## In6P2As3Sb in P2/m, neutral As vacancy (site 1 of 2), 24-atom cell
WC results
density of states N(E) averaged over approximately EF ± 0.4 eV: 0.407 states/eV per atom

## In4GaP4As in Imm2
PBEsol results
longitudinal wave speed cL in a polycrystal: 4.787 km/s
polycrystalline transverse sound velocity: 2.619 km/s
Debye temperature from elastic wave velocities: 298.2 K

## NaMnCl3 (sodium manganese chloride) in R-3, (0001) face, 12.3 Å film
PBEsol results
electron affinity (EA): 4.30 eV

## VPd9Sn2 intermetallic in P4/mmm, indium dopant on a tin site, 1 in 4
HSE06 results
remark: doubtful
net spin magnetisation per cell: 3.744 μB

## CdZnSeTe in I2_12_12_1, neutral selenium vacancy defect (site 1 of 2), 32-atom cell, from the pure elements
r²SCAN results
formation energy E_f: 3.26 eV

## BaCaNi4Ge2 (barium calcium nickel germanide) in P-6m2
r²SCAN results
cell parameter a: 4.095 angstrom
lattice constant c: 10.45 angstrom

## Mg4Rh2Ag3 intermetallic in P-3m1
mBEEF results
formation energy from the elements: -0.37 eV per atom

## CuAu-ordered CuInS2
r²SCAN results
strong-absorption onset (α = 10 μm⁻¹): 1.912 eV
power reflection coefficient at 589 nm: 25.80 %
refractive index n (λ = 589 nm): 2.910
optical extinction coefficient at a wavelength of 589 nm: 0.632
refractive index n (λ = 193 nm): 2.048
optical extinction coefficient at a wavelength of 193 nm: 2.043
measured: CuInS2 (chalcopyrite, I-42d): refractive index = 2.6

## AsP in P2_1/m
vdW-DF2 results
calculated occupied-unoccupied gap: 0.048 eV

## Hf9Zr13Ta2N24 (hafnium zirconium tantalum nitride) in P3, far pair
r²SCAN results
density of states N(E) averaged over approximately EF ± 0.4 eV: 0.264 states/eV per atom

## LaNiGe (lanthanum nickel germanide) in P4/nmm, (100) face, 6.3 Å film
BLYP results
density of states N(E) averaged over approximately EF ± 0.2 eV: 1.028 states/eV per atom

## Ti8Ta8C15N in Fmm2
r2SCAN+SOC results
density of states N(E) averaged over approximately EF ± 0.4 eV: 0.270 states/eV per atom